Compound & System & Method & Remark & Result \\
\hline
Bi on Ru's site in amorphous Ru80P20 & mean over sites & PBEsol on r2SCAN geometries & not checked against measurements; a learned potential made the glass; some hops differ from the host atom's; sites were chosen for an easy hop of the host's atom & binding energy to a neighbouring Ru vacancy (positive if they attract) 0.98 eV \\
fluorinated rutile SnO2(110), with 9.3 F per nm² & reaction Sn(CH3)2* + F* + Al(CH3)3(g) → Sn(CH3)3* + AlF(CH3)2(g) at a top Sn atom (originally bonded to 5 O and 1 F), 1.29 nm² cell & rev-vdW-DF2//r2SCAN+rVV10 & not checked against measurements; a state may be metastable; sensitive to the slab's thickness & reaction energy of the ligand's uptake -0.77 eV \\
gaseous AsBr & name: arsenic monobromide & binary-encounter-Bethe (BEB) theory on G0W0 levels//ωB97X-D3(BJ) & not checked against measurements & electron energy at the peak of the ionization cross section 56 eV \\
amorphous mixed oxide of indium, gallium and zinc in the atomic proportions 3:1:1 & O atom (bonded to 1 In and 2 Zn at 1.88 to 2.09 Å), quenched sample no. 6, free of defects & HSE06 on r2SCAN geometries & such values missed their lab check; a learned potential made the glass & quadrupole coupling C_Q of ¹⁷O 4.81 MHz \\